| Formula | Space group | System | Method | Remark | Result |
|---|---|---|---|---|---|
| gas-phase reaction Ir(allyl)(CO)3 → Ir(allyl)(CO)2 + CO | - | - | PBE0-D3(BJ) | - | Ir-C distance to the leaving ligand in the reactant 1.936 Å; total Wiberg-Mayer bond order to the leaving ligand 0.74; relaxed force constant of the bond that breaks 267 N/m; Bader charge on the leaving ligand in the reactant -0.14 e; electronic dissociation energy to unrelaxed fragments 167 kJ/mol |
| diffusion of the N vacancy along the (11-21) twin boundary in WC-type TaN | - | - | RPBE | not checked against measurements | segregation energy from the same defect in bulk TaN (negative if bound) -1.38 eV |
| MoF6* + AlH3* → MoF5* + AlH3F* on Mo(110) | - | - | RPBE//rev-vdW-DF2 | an adsorbed state has a lower form, perhaps behind a barrier; only an estimate, as no saddle converged; a reactant or product has no intact minimum; further bonds break past the saddle | activation barrier from the separately adsorbed reactants 1.28 eV |
| initially bare AlN(10-10) after substitution of 3.2 N per nm², each by 3 Br | - | 0.93 nm² surface cell | rev-vdW-DF2//r2SCAN+rVV10 | a rebuilt layer, which a real surface needn't reach | shift of the vacuum level from the unmodified surface (against the potential deep in the slab) 0.97 eV |
| interstitial Mo atom in phosphosilicate glass with P/Si ratio 1/8 | - | charge state 0, averaged over the lowest-energy site in each cell | r2SCAN meta-GGA | this method missed its lab check; the glass is a bond-switching model | distance from Mo to its nearest atom 1.74 Å |
| amorphous SiO2 with 4.1×10¹⁴ OH/cm² | - | WF6 adsorbed on a full inhibitor layer of acetic acid (bound by AcOH + OH* → C2H3O2* + H2O; 3.4 per nm²), less one molecule per cell,, 1.45 nm² supercell | r2SCAN+rVV10 | one patch of a glass that a learned potential made; the slab has a lower form | shortest distance from the molecule's F to the surface's Si 3.10 Å; height of the precursor's W above the undisturbed layer's top heavy atom -2.0 Å; net Bader charge of the adsorbed molecule -0.04 e |
| clean Ru(0001) surface | - | reaction [CH3S]* + Ru(tmm)(CO)3 → [CH3S]Ru(tmm)(CO)2* + CO (Ru(tmm)(CO)3 = tricarbonyl(trimethylenemethane)ruthenium) at a full inhibitor layer of methanethiol (bound by MeSH → CH3S* + ½ H2; 6.3 per nm²), 1.57 nm² supercell | r2SCAN+rVV10 | an unconfirmed saddle | reacting Ru-S distance at the transition state 3.33 Å; reacting Ru-C distance at the transition state 2.90 Å |
| N_O defect in a-In-Ga-Zn-O with a cation ratio of In:Ga:Zn = 2:3:1 | - | on O site, pre-defect bond distances to Ga/In/In = 1.87/2.12/2.14 Å | HSE06 hybrid DFT | a learned potential made the glass; not checked against measurements, and a related check on crystals missed; the RPA puts such levels lower in energy; one site in one model | transition level below conduction band (+1/-1) 0.70 eV |
| clean Co(0001) surface | - | ethanol adsorbed, 0.84 nm² supercell | transition-state theory on rev-vdW-DF2//r2SCAN+rVV10 | this method missed its lab check on desorption | Arrhenius activation energy of molecular desorption (250 °C) 0.53 eV; log10 of the rate constant of molecular desorption in s⁻¹ (150 °C) 9.8; log10 of the rate constant of molecular desorption in s⁻¹ (250 °C) 11.0; log10 of the rate constant of molecular desorption in s⁻¹ (350 °C) 11.8; log10 of the rate constant of molecular desorption in s⁻¹ (450 °C) 12.3 |
| Bi-substituted InAs (F-43m, As-site dopant fraction 6.25%, dopant concentration 1.1×10²¹ cm⁻³) | - | neutral dopants in a periodic supercell, lattice constants fixed at the undoped r2SCAN+rVV10 values, without SOC | r2SCAN meta-GGA | not checked against measurements | dopant scattering potential for electrons (rms matrix element times cell volume, between states 1.03 Å⁻¹ apart and 1.19 eV from the band edge) 27 eV Å³ |
| baddeleyite-type HfO2 | - | substitutional ruthenium on the hafnium site (Ru_Hf), most stable geometry for each charge state | r2SCAN meta-GGA | the supercell may bias an open shell's anisotropy; not checked against measurements | slope of the formation energy with tensile biaxial strain in the (001) plane (charge -1, Fermi level at the valence band top) 16 meV/%; slope of the formation energy with tensile strain under uniaxial stress along [100] (charge -1, Fermi level at the valence band top) -52 meV/% |
| molybdenum phosphide MoP | P-6m2 | free-standing wire, 0.92 nm across and running along [10-10],, modeled as a periodic Mo13P13 cell of 26 atoms | r2SCAN meta-GGA | this method missed its lab check on elements' work functions; magnetic here, unlike the bulk, perhaps spuriously | work function 4.36 eV |
| gas-phase dissociative ionization e⁻ + SiMeBr3 → SiMeBr2⁺ + Br + 2 e⁻ | - | - | CCSD(T)//ωB97X-D3(BJ) | not checked against measurements | thermochemical threshold energy at 0 K 11.08 eV |
| cleavage of the NF2CF2–F bond in gas-phase CF3NF2 | - | parent molecule: pentafluoromethylamine | r2SCAN-D4//ωB97X-D3(BJ) | not checked against measurements | bond dissociation energy at 0 K 5.23 eV |
| IrCl(CO)2* → IrCl(CO)* + CO* on Si-terminated IrSi(011) (lattice parameters b < a < c) | - | - | r2SCAN+rVV10//rev-vdW-DF2 | the same calculation in rev-vdW-DF2 missed its lab check | activation barrier from the adsorbed reactant 0.71 eV |
| monoclinic (P21/c) Hf0.5Zr0.5O2 with Sb on 6.25% of the cation sites and compensating vacancies on 1.56% of the O sites | - | stress-free, one quasi-random Hf15Zr15Sb2O63 cell | DFT (PBEsol) | not checked against measurements | energy relative to the polar Pca21 phase -39.3 meV per formula unit |